DFT results

When Ni diffusion by exchange with a vacancy in copper [Fm-3m, #225] (substituting for Cu, as a complex with a vacant Cu site) is calculated with optB86b-vdW on r²SCAN geometries (remark: not checked against measurements), the barrier to long-range 3D migration is 1.06 eV, the highest saddle-point energy for solute jumps, relative to the most stable solute–vacancy pair is 1.06 eV and the binding energy of the solute–vacancy pair (positive values mean binding) is 0.00 eV.

When the reaction Si-N + H2O → Si-OH + H-N of one molecule with one Si-N bond in amorphous SiOCN with 11 at.% H (Si40O40N18C10H14 model) (at the bond with the most stable TS found) is calculated with PBE0-D3(BJ) on r²SCAN+rVV10 geometries (remark: barely checked against measurements; the glass is a bond-switching model; probably about 0.2 eV too low, to judge by coupled cluster on molecules; the attacked bond doesn't fully break), the activation energy E_a from the lowest-energy pre-reaction state at the bond is 0.83 eV.